First-principles data

crystal	space group	system	theory	remark	result
Si/Ti-terminated (131) surface of C54-type TiSi$_{2}$ with an adsorbed OH layer (lattice constants a < b < c)	-	lateral cell area: 1.11 nm²	rev-vdW-DF2	-	work function at a coverage of 8.1 per nm² 3.90 eV; average net Bader charge on each adsorbate at 8.1 nm^-2 -0.73 e; work function at a coverage of 10.9 per nm² 3.80 eV; average net Bader charge on each adsorbate at 10.9 nm^-2 -0.75 e
pristine, atomically flat Ir(322) surface of fcc Ir	-	p(1×1) cell	LAK + Boltzmann transport	the same calculation in r2SCAN missed its lab check	diffuse scattering fraction 1 - p (0 for specular scattering) 0.756; current-direction-averaged slope of film resistivity versus inverse thickness per surface, thick-film limit 4.81 μΩ cm nm; dρ/d(1/t) per surface in the thick-film limit, J ∥ [01$\bar{1}$] 3.76 μΩ cm nm; dρ/d(1/t) per surface in the thick-film limit, J ∥ [4$\bar{3}$$\bar{3}$] 5.85 μΩ cm nm; complement of the specularity parameter, 1 - p, before structural relaxation (0 for specular scattering) 0.736; surface-scattering contribution to the resistivity–thickness product per surface, thick-film limit, for fully diffuse scattering (p = 0) 6.36 μΩ cm nm
monoclinic InGaZnO$_{4}$ (IGZO)	#10	point defect V$_{Ga}$, Ga and Zn ordered in rows, charge -2, spin 1/2, about Cs symmetry, nucleus: Ga with 5 O at 1.81 to 2.15 Å, 2.15 Å from the atom with the most spin	r2SCAN on HSE06 geometries	this charge is never the stable one; a lower, rearranged state exists; the state is in doubt	e²qQ/h for ⁶⁹Ga -18.7 MHz; net spin within the atom's Voronoi cell -0.007 electrons
otherwise H-covered 4H-SiC(0001) with bilayer steps	-	reaction SiH3* → SiH2* + H* (decomposition of an adsorbed fragment; the group's H moves to a surface C atom that is two bonds from its site) at two neighbouring atoms of a step's edge (C-SiH3 and bare C), 2.62 nm² cell	transition-state theory on ωB97M-V//r2SCAN+rVV10 with a CCSD(T) cluster correction	r2SCAN+rVV10 missed its lab check on barriers	lg(k/s⁻¹) at 1100 °C 10.2; lg(k/s⁻¹) at 1350 °C 10.6; lg(k/s⁻¹) at 1600 °C 11.0
a-InGaZnO (In:Ga:Zn = 3:1:1)	-	In atom (bonded to 6 O; 3.86 Å from the defect) at an O vacancy holding one H (charge +1; as H on metal; the missing O was bonded to 3 In and 1 Ga; nearest metals Ga at 2.0 Å, In at 2.3 Å, In at 2.4 Å, In at 2.5 Å and In at 2.9 Å)	r²SCAN	not checked against measurements; a learned potential made the glass; without the cell's charged background, about 0.2 eV higher per unit of positive charge; with the core hole its sign may differ	In 1s binding energy shift without final-state effects, relative to the In average in the defect-free film -0.08 eV; change in the atom's initial-state In 1s binding energy on introducing the defect 0.16 eV
HF adsorbed on α-quartz SiO2(10-10) with 7.6 vicinal silanols per nm²	-	not dissociated, surface concentration 0.76E14 cm-2	r2SCAN+rVV10	-	net Bader charge of the adsorbate -0.03 e; vacuum level shift upon adsorption 0.18 eV
cubic Ga$_{2}$IrLi	#225	r2SCAN-optimized geometry	GGA-PBEsol	-	v$_{F}$ (Fermi-surface average) 9.01 ×10⁵ m/s
gaseous CH3CF=CH2	-	name: 2-fluoropropene	PBE0-D3(BJ)//ωB97X-D3(BJ)	-	vertical ionization energy 9.74 eV; adiabatic ionization energy 9.32 eV
GaN (gallium nitride)	-	point defect Ga$_{N}$, charge +3, spin 1/2, about Cs symmetry, nucleus: N with 4 Ga at 1.85 to 1.97 Å, 3.49 Å from the atom with the most spin, mean of 2 alike	HSE	this charge is never the stable one	¹⁴N Fermi contact hyperfine constant 6.56 MHz; nitrogen-14 anisotropic hyperfine parameter (A∥ − a)/2 1.56 MHz; quadrupolar coupling constant C$_{Q}$ for nitrogen-14 0.71 MHz; EFG asymmetry parameter η 0.24; net spin within the atom's Voronoi cell 0.031 electrons; s-orbital spin population in the atom's PAW sphere 0.003 electrons
reaction TiCpN* + H* → TiN* + CpH* on N/Ti-terminated TiN(100)	-	-	harmonic transition-state theory on rev-vdW-DF2	this method missed its lab check on barriers; only an estimate, as no saddle converged	200 °C forward rate constant per site at unit coverages, log10(k/s⁻¹) -7.2; 300 °C forward rate constant per site at unit coverages, log10(k/s⁻¹) -3.6; 400 °C forward rate constant per site at unit coverages, log10(k/s⁻¹) -1.1; log10 of the reverse rate coefficient in s⁻¹ per surface site at 300 °C, for unit coverages of the reacting species 11.8
hafnon (hafnium silicate)	-	H$_{i}$–P$_{Si}$ center, charge 0, Cs symmetry, local vibrational mode: the 2nd highest of 6, a bend or wag of H across its bond to P	r²SCAN	-	fraction of the mode's kinetic energy localized on the defect's H atom 0.94; normalized kinetic energy distribution (KED) weight in the mode for a neighboring O atom 1.63 Å away from the defect's P 0.03; angle between the c axis and the displacement of the defect H atom 29 deg
the reaction CoCl2* + Si* → CoCl* + SiCl* on Co/Si-terminated CoSi(100)	-	-	optB88-vdW//rev-vdW-DF2	this method puts whole depositions too far uphill	Δ$_{r}$E for separately adsorbed species 0.41 eV
HF/HCl-induced Si–O scission in Si(OSiH$_{3}$)$_{3}$-OH (a cluster mimicking SiO$_{2}$) in aqueous medium	-	3 additional explicit water molecules, 1 M preassociated etchant, associative pathway	LC-ωPBE-D3(BJ)/SMD//B3LYP-D4	this method missed its lab check	Gibbs free energy at 25 °C of the fifth transition structure (breaking Si–O bond) referenced to the infinitely separated reactants 44.4 kJ mol⁻¹; Gibbs free energy of the product complex relative to the separated reactants at 25 °C 4.9 kJ mol⁻¹
single gas-phase pair of neutral Ga and Ag atoms	-	lowest electronic state obtained, classical binary collision, repulsive part of the potential only, energy in the centre-of-mass frame	scalar-relativistic CCSD(T)	not checked against measurements	momentum-transfer cross section at 100 eV 4.40 Å²; momentum-transfer cross section at 300 eV 2.82 Å²
the aqueous cleavage of the B-O bond of [B(OH)3-OSiH3]⁻ (a cluster model of borosilicate glass) by HF2⁻	-	3 further explicit waters, etchant at 1 mol/L, dissociative path	ωB97M-V/SMD//B3LYP-D4	this method missed its lab check; continuum solvation is poor at so high a charge	Gibbs free energy of association of the separated reactants into the reactant complex at 25 °C 18.3 kJ mol⁻¹; Gibbs energy of the first transition state relative to the separated reactants (B-O breaks and H transfer, 25 °C) 41.9 kJ/mol; Gibbs free energy of the intermediate (bond cleaved, nothing in its place) relative to the separated reactants at 25 °C 0.0 kJ mol⁻¹; G$_{rel}$(TS2) at 25 °C (B–F bond making, isolated reactants = 0) 31.7 kJ mol⁻¹; Gibbs free energy of the product complex relative to the separated reactants at 25 °C 2.8 kJ mol⁻¹
zinc-blende GeSi	#216	point defect Cu$_{Si}$, an ordered alloy, charge -2, spin 1/2, about Cs symmetry, nucleus: Cu with 4 Ge at 2.32 to 2.36 Å, part of the defect, 2.36 Å from the atom with the most spin	r2SCAN on HSE06 geometries	transition-metal guests' couplings missed their lab check; much of the isotropic part may be the PAW potential's error; the orbital term is left out, and may be large	isotropic ⁶³Cu HFCC -40.8 MHz
amorphous In-Ga oxide (In:Ga = 1:5)	-	O atom (bonded to 1 In and 2 Ga; 2.58 Å from the defect) at an O vacancy holding one H (charge +1; as H on metal; the missing O was bonded to 1 In and 3 Ga; nearest metals Ga at 2.0 Å, In at 2.3 Å, Ga at 2.4 Å, Ga at 2.9 Å and In at 3.6 Å)	LAK on r2SCAN geometries	such values missed their lab check; a learned potential made the glass	¹⁷O quadrupole coupling C_Q (eQV_zz/h) 3.29 MHz
Al on Ga's site near the interface of amorphous Al2O3 on amorphous InGa3Zn2O8	-	0.3 Å into the amorphous InGa3Zn2O8 from interface 1, at a site bonded to 4 O, Fermi level at the VBM of amorphous InGa3Zn2O8, against fcc Al and α-Ga	r²SCAN	one site in one model; not checked against measurements	defect formation energy in charge state 0 -2.77 eV
Al3Sc	Pm-3m	antisite disorder, long-range order parameter 0.00, where 1 is ordered and 0 random	r2SCAN on PBEsol geometries	the lattice partly rebuilt itself on relaxing; a cell changed shape, which a film might not allow	density of states at the Fermi level 0.50 states/(eV atom); energy per atom relative to the perfect crystal 0.272 eV per atom
gaseous TaF5(NHMe2)	-	name: (dimethylamine)pentafluorotantalum	ωB97X-D3(BJ)	-	Ta Hirshfeld charge 0.87 e; Hirshfeld q$_{min}$(F) -0.24 e; maximum F partial atomic charge (Hirshfeld) -0.21 e; Hirshfeld charge on the dimethylamine ligand 0.30 e
CN/t-MoSi$_{2}$(112), Si-terminated surface	-	lateral cell area: 1.24 nm²	rev-vdW-DF2	the surface itself rearranges; at best metastable in rev-vdW-DF2; may be far too high, as forms that rebuild the surface were set aside	work function at a coverage of 14.5 per nm² 7.76 eV; average net Bader charge on each adsorbate at 14.5 nm^-2 -1.40 e
Zr(NMe2)4 adsorbed on chlorinated monoclinic HfO2(-111), with 2.3 terminal Cl and 6.9 bridging Cl per nm²	-	not dissociated, surface concentration 0.76E14 cm-2	r2SCAN+rVV10	-	distortion energy of the surface on adsorption 0.01 eV; ΔE$_{def}$ of the adsorbate 0.06 eV; interaction energy of the strained adsorbate and surface in the distortion/interaction analysis -0.81 eV; nonlocal dispersion component of E$_{ads}$ -0.62 eV
*CH$_{3}$N(CH$_{2}$)CH$_{3}$ → *CH$_{3}$N(CH)CH$_{3}$ + *H over W(110)	-	-	rev-vdW-DF2	not checked against measurements	Δ$_{r}$E for separately adsorbed species -0.50 eV
substitutional F on the O site in amorphous In-Ga-O (In:Ga = 2:1)	-	parent site O, CN = 3: Ga (1.81 Å), In (2.14 Å), In (2.28 Å)	HSE	a learned potential made the glass; not checked against measurements; one site in one model	transition level ε(+1/-1) measured down from the CBM -1.57 eV
gas-phase reaction Zr(MeCp)Et3 → Zr(MeCp)HEt2 + C2H4	-	-	PBE0-D3(BJ)//ωB97M-V	not checked against measurements; the saddle lies below the separated products	H$_{TS}$ − H$_{reactants}$ at 298 K, single step 102.3 kJ mol⁻¹
a single F adatom on bare cubic TaN(100), distorted	-	-	r2SCAN+rVV10	not checked against measurements; the program warned about an electronic state; the slab's magnetism may be an artefact; a soft, vacancy-free slab, unlike the real crystal	atomic adsorption energy with respect to the isolated atom (negative means binding) -5.927 eV
a-InGaZnO (In:Ga:Zn = 10:1:1)	-	In atom (with a share of the trapped electrons; neighbours O at 2.07, 2.13 and 2.13 Å; H at 2.34 Å; nearest metal In at 2.97 Å; 1.66 Å from the defect) at an O vacancy holding one H (charge -1; as H on metal; the missing O was bonded to 3 In and 1 Zn; nearest metals In at 1.7 Å, In at 2.0 Å, In at 2.3 Å, In at 3.5 Å and In at 3.9 Å)	r²SCAN	a learned potential made the glass; it may ionize in a larger cell; metals trap two of the electrons, and in HSE06 such forms are almost never as stable as charge +1	n$_{s}$(defect) − n$_{s}$(no defect) within the same atom's sphere 0.06
sinoite (disilicon dinitride oxide)	-	point defect V$_{Si}$, total magnetization (μB): 0 for q = 0, 1 for q = -1, metastable minimum for q = -1	HSE	one charge is never the lowest (negative U); such energies were too low in their lab check	E$_{em}$ for electron capture at q = 0 (vertical, if radiative) 2.23 eV; vertical optical transition energy for electron ionization at q = -1 4.54 eV; vertical photoluminescence energy for hole capture at charge -1 2.06 eV; vertical photoionisation energy for hole release from charge state 0 4.36 eV
single gas-phase pair of neutral S and Xe atoms	-	state: lowest found, energy reference: free atoms	scalar-relativistic LDA	not checked against measurements	two-body interaction energy at 2 Å separation 1.134 eV; two-body interaction energy at 2.2 Å separation -0.078 eV; two-body interaction energy at 2.4 Å separation -0.290 eV; two-body interaction energy at 2.6 Å separation -0.104 eV; two-body interaction energy at 2.8 Å separation -0.142 eV; two-body interaction energy at 3 Å separation -0.214 eV
short-circuited VN(111)/Al$_{0.67}$Sc$_{0.33}$N(0001)/VN(111) capacitor with a wurtzite film and V-terminated electrodes	-	idealized single-domain stack with sharp interfaces, film of 8 cation planes with minority cations ordered in zigzag chains, its in-plane lattice imposed on VN (NaCl prototype)	r2SCAN+rVV10	not checked against measurements	minimum principal strain of the electrode matched to the film (tensile positive) -2.7 %; maximum in-plane principal strain applied to the electrode to match the film (positive for tension) -2.3 %
gaseous GaMe(OtBu)	-	name: (tert-butoxo)(methyl)gallium	binary-encounter-Bethe (BEB) theory on Hartree-Fock orbitals with an ωB97M-V threshold	not checked against measurements	electron-impact total ionization cross section (TICS) at 8 eV 0.0954 Å²; electron-impact total ionization cross section (TICS) at 10 eV 0.390 Å²; electron-impact total ionization cross section (TICS) at 12 eV 0.771 Å²; electron-impact total ionization cross section (TICS) at 15 eV 2.07 Å²; electron-impact total ionization cross section (TICS) at 20 eV 5.94 Å²; electron-impact total ionization cross section (TICS) at 30 eV 11.7 Å²
gas-phase dissociative electron attachment e⁻ + Rh(thd)(CO)2 → Rh(CO)2⁻ + thd	-	thd: 2,2,6,6-tetramethyl-3,5-heptanedionato	B2GP-PLYP-D3(BJ)//ωB97X-D3(BJ)	not checked against measurements	0 K thermochemical threshold energy 1.92 eV